Simulation summary

KNi2Cu2Sn2 (No. 166) by r²SCAN (remark: the magnetic order is undecided) → net magnetization 0.05 Bohr magnetons per atom